## 4H-silicon carbide (#186), O-P pair (O_{C}–P_{C}), 4H, q = +1, C1 defect symmetry
r²SCAN results
mean distance from O to 2 Si neighbours (for the defect's O): 1.681 Å
net spin moment: 0 μB

## diamond cubic silicon, Au-O pair (Au_{Si}–Oᵢ), q = +1, point group Cs
RPBE at r2SCAN's lattice results
mean distance from O to 2 Si neighbours (for the defect's O, 64-site cell, one k-point): 1.648 Å